First-principles data

With DD-r2SCAN, we obtain for vanadium at an interstitial site in Si (net magnetization 4 μB (q = +1), 5 μB (q = 0)) (remark: the spin is unsure; this level is far from its measurements; such barriers missed their lab check, and real ones can be far lower) a classical electron capture barrier at charge +1 from the configuration coordinate diagram of 0.87 eV and an electron capture barrier from Marcus theory (initial charge state +1) of 0.64 eV. With HSE06, we obtain for a nitrogen–hydrogen defect pair (N_i–H_i) in monoclinic HfO2 (total magnetization (μB): 1 for q = -1, 0 for q = -2, metastable minimum for q = -2) (remark: one charge is never the lowest (negative U); the same atoms are lower as another defect; the host also self-traps holes; from an extrapolated curve; such barriers missed their lab check, and real ones can be far lower) a classical hole-capture energy barrier from the crossing of the configuration-coordinate curves, initial charge -2 of 0.41 eV. Calculations on a manganese-on-gallium substitution (Mn_Ga) in GaAs (net magnetization 4 μB (q = 0), 5 μB (q = -1)) with HSE06 (remark: depends on the cell's size; from an extrapolated curve; such barriers missed their lab check, and real ones can be far lower) yield a classical hole-capture energy barrier from the crossing of the configuration-coordinate curves, initial charge -1 of 0.06 eV. With DD-r2SCAN, we obtain for nitrogen on the gallium site (N_Ga) in GaN (net magnetization 1 μB (q = +1), 0 μB (q = 0)) (remark: from an extrapolated curve; such barriers missed their lab check, and real ones can be far lower) a classical hole-capture energy barrier from the crossing of the configuration-coordinate curves, initial charge 0 of 1.27 eV. With DD-r2SCAN, we obtain for a tungsten-on-hafnium substitution (W_Hf) in HfZrO4 [Pc, monoclinic] (net magnetization 3 μB (q = -1), 2 μB (q = -2)) (remark: one charge is never the lowest (negative U); from an extrapolated curve; such barriers missed their lab check, and real ones can be far lower) a classical electron capture barrier at charge -1 from the configuration coordinate diagram of 0.02 eV and an electron capture barrier from Marcus theory (initial charge state -1) of 0.03 eV. With HISS, we obtain for a vacancy–phosphorus defect pair (Va_O–P_Si) in alpha-quartz SiO2 [P3_221, trigonal] (total magnetization (μB): 0 for q = +3, 1 for q = +2, metastable minimum for q = +3) (remark: the pair isn't bound at some charges; an unsure charge correction; the carrier changes its orbital on the way; from an extrapolated curve; such barriers missed their lab check, and real ones can be far lower) a classical electron capture barrier at charge +3 from the configuration coordinate diagram of 1.10 eV. With DD-r2SCAN, we obtain for a hydrogen–vacancy defect pair (H_i–Va_O) in beta-Ga2O3 [C2/m, monoclinic] (at the O site with 3 Ga neighbors (average distance 1.91 Å), spin moment 0 μB in the +3 charge state and 1 μB in the +2 charge state, with the +3 charge state in a metastable structure) (remark: it has rearranged away from the named sites; one charge is never the lowest (negative U); the pair isn't bound at some charges; one vibration describes it poorly; from an extrapolated curve; such barriers missed their lab check, and real ones can be far lower) a classical electron capture barrier at charge +3 from the configuration coordinate diagram of 0.15 eV and an electron capture barrier from Marcus theory (initial charge state +3) of 0.05 eV. With HISS, we obtain for a platinum-on-silicon substitution (Pt_Si) in zinc-blende SiGe (alloy with ordered site occupancy, spin-only moment 1 μ_B at charge state -1, 0 μ_B at charge state -2) (remark: the same atoms are lower as another defect; the spin is unsure; from an extrapolated curve; such barriers missed their lab check, and real ones can be far lower) a classical hole-capture energy barrier from the crossing of the configuration-coordinate curves, initial charge -2 of 1.65 eV. Calculations on nitrogen on the aluminum site (N_Al) in AlN (net magnetization 0 μB (q = +2), 1 μB (q = +1)) with HISS (remark: a lower electronic state was found; the carrier changes its orbital on the way; such barriers missed their lab check, and real ones can be far lower) yield a classical hole-capture energy barrier from the crossing of the configuration-coordinate curves, initial charge +1 of 0.07 eV. With HISS, we obtain for Ge on Si's site next to a vacancy of N in β-Si3N4 [P63/m] (on the N site with 3 Si neighbours at a mean 1.74 Å, net spin 1 μB at charge -2 and 0 μB at charge -3, in a metastable form at charge -3) (remark: such barriers missed their lab check, and real ones can be far lower) a classical electron capture barrier at charge -2 from the configuration coordinate diagram of 0.00 eV and an electron capture barrier from Marcus theory (initial charge state -2) of 0.00 eV. With HSE06, we obtain for Rh on Zr's site in monoclinic ZrO2 [P21/c] (net spin 3 μB at charge +2 and 2 μB at charge +1) (remark: the same atoms are lower as another defect; the host also self-traps holes; such barriers missed their lab check, and real ones can be far lower) a classical hole-capture energy barrier from the crossing of the configuration-coordinate curves, initial charge +1 of 0.09 eV. With DD-r2SCAN, we obtain for a vacant oxygen site (Va_O) in InGaZnO4 [P2/m, monoclinic] (cation-ordered structure, O site coordinated by 3 In + 1 Zn, average distance 2.12 Å, total magnetic moment 0 μB for q = +2 and 1 μB for q = +1, metastable configuration for q = +2) (remark: one charge is never the lowest (negative U); such barriers missed their lab check, and real ones can be far lower) a classical hole-capture energy barrier from the crossing of the configuration-coordinate curves, initial charge +1 of 1.35 eV. With r²SCAN, we obtain for interstitial vanadium (V, which isn't a vacancy) in diamond-cubic Ge [Fd-3m] (net spin 3 μB at charge +2 and 4 μB at charge +1) (remark: from an extrapolated curve; such barriers missed their lab check, and real ones can be far lower) a classical electron capture barrier at charge +2 from the configuration coordinate diagram of 1.38 eV. With DD-r2SCAN, we obtain for a nitrogen-on-oxygen substitution (N_O) in ZnO (net magnetization 2 μB (q = +3), 1 μB (q = +2)) (remark: one charge is never the lowest (negative U); from an extrapolated curve; such barriers missed their lab check, and real ones can be far lower) a classical electron capture barrier at charge +3 from the configuration coordinate diagram of 0.07 eV. Calculations on iridium at an interstitial site (Ir_i) in sapphire (Al2O3) (total magnetization (μB): 0 for q = +3, 1 for q = +2, metastable minimum for q = +2) with r²SCAN (remark: the same atoms are lower as another defect; the carrier changes its orbital on the way; from an extrapolated curve; such barriers missed their lab check, and real ones can be far lower) yield a classical electron capture barrier at charge +3 from the configuration coordinate diagram of 0.38 eV. Calculations on a vacant oxygen site (Va_O) in HfSiO4 [I4_1/amd, tetragonal] (net magnetization 1 μB (q = -1), 0 μB (q = -2)) with HSE06 (remark: one charge is never the lowest (negative U); the spin is unsure; a lower electronic state was found; such barriers missed their lab check, and real ones can be far lower) yield a classical electron capture barrier at charge -1 from the configuration coordinate diagram of 0.00 eV and an electron capture barrier from Marcus theory (initial charge state -1) of 0.00 eV. With r²SCAN, we obtain for a vacant nitrogen site (Va_N) in sinoite (Si2N2O) (net magnetization 0 μB (q = +3), 1 μB (q = +2)) (remark: the same atoms are lower as another defect; one charge is never the lowest (negative U); one vibration describes it poorly; such barriers missed their lab check, and real ones can be far lower) a classical hole-capture energy barrier from the crossing of the configuration-coordinate curves, initial charge +2 of 0.68 eV. Calculations on a vacant indium site (Va_In) in InP (net magnetization 2 μB (q = -1), 1 μB (q = -2)) with HISS (remark: the same atoms are lower as another defect; the spin is unsure; the carrier changes its orbital on the way; from an extrapolated curve; such barriers missed their lab check, and real ones can be far lower) yield a classical electron capture barrier at charge -1 from the configuration coordinate diagram of 0.04 eV and a classical hole-capture energy barrier from the crossing of the configuration-coordinate curves, initial charge -2 of 0.24 eV. With HSE06, we obtain for interstitial Pt in 4H-SiC [P63mc] (net spin 0 μB at charge 0 and 1 μB at charge -1) (remark: such barriers missed their lab check, and real ones can be far lower) a classical electron capture barrier at charge 0 from the configuration coordinate diagram of 0.06 eV.